Calculated properties

SiC (Imm2, #44)
functional: DFT-LDA
density of states N(E) averaged over approximately EF ± 0.2 eV: 0.189 states/eV per atom